First-principles data

r2SCAN meta-GGA predicts that YNi3Sn2 (space group P6/mmm) has an atomic volume of 17.3 Å^3/atom.
HSE06+D3 predicts that ZnInAlTe4 (space group I-4) has an atomic volume of 30.6 Å^3/atom.
r2SCAN meta-GGA predicts that MgCu2Ga3 (space group P4mm) has an atomic volume of 15.9 Å^3/atom.
r2SCAN meta-GGA predicts that Ba2GaAl (space group Cmcm) has an atomic volume of 31.5 Å^3/atom.